Calculated properties

Calculations on Mg2Pd2Bi (space group P4/mbm) with r2SCAN yield a n(Pd 4d) per atom summed over filled states of 9.6, a barycentre of the filled part of the Pd 4d band referenced to the Fermi energy of -3.04 eV, a n(Bi 6s) per atom summed over filled states of 1.9, a barycentre of the filled part of the Bi 6s band referenced to the Fermi energy of -11.13 eV, a n(Bi 6p) per atom summed over filled states of 3.7 and a barycentre of the filled part of the Bi 6p band referenced to the Fermi energy of -3.35 eV.